{"formula": "TaW4Mo4 (100) surface", "sg": "No. 139", "case": "14.2 Å slab", "xc": "HSE06", "density of electronic states g(E) within roughly 0.2 eV on either side of the Fermi level [states/eV per atom]": 0.593}
{"formula": "Hf2Ti2Te5SSe2", "sg": "No. 1", "xc": "rev-vdW-DF2", "average nearest-neighbor distance around Te (CN = 3) [Å]": 2.836}
{"formula": "Pd2CuSn", "sg": "P4/mmm", "case": "neutral Cu-on-Sn antisite, 32-atom cell", "xc": "PBEsol", "density of electronic states g(E) within roughly 0.4 eV on either side of the Fermi level [states/eV per atom]": 0.394}
{"formula": "Ca6Si2O", "sg": "No. 14", "case": "Ti incorporated on the Ca sublattice (Ti_Ca) (site 1 of 3), 1/24 substitution", "xc": "LC-ωPBE", "theoretical width of the largest electronic gap close to EF [eV]": 4.845, "theoretical electronic gap between occupied and empty levels [eV]": 4.845, "net spin magnetization integrated over the cell [μ_B]": 2, "maximum spin magnetic moment on a single atom [μ_B]": 1.541}
{"formula": "Au2BrI", "sg": "No. 67", "case": "Co incorporated on the Au sublattice (Co_Au) (6-fold site), 1/16 substitution", "xc": "rVV10", "net spin magnetization integrated over the cell [μ_B]": 2, "maximum spin magnetic moment on a single atom [μ_B]": 1.886}
{"formula": "Hf3Zr3VBi2", "sg": "P31m", "case": "Ti substituting for Zr, 1 in 9", "xc": "r2SCAN+SOC", "remark": "doubtful: the cells may differ in a second way, such as a distortion that only some of them made, so their differences needn't come from the stated change", "density of electronic states g(E) within roughly 0.4 eV on either side of the Fermi level [states/eV per atom]": 0.737}
{"formula": "WMoC", "sg": "Pca21", "case": "(100) surface, 6.0 Å film", "xc": "BLYP", "theoretical band-gap energy [eV]": 0.00}
{"formula": "CsCNSe", "sg": "Pnma", "case": "(010) surface, 12.7 Å film", "xc": "EV93", "theoretical band-gap energy [eV]": 3.48}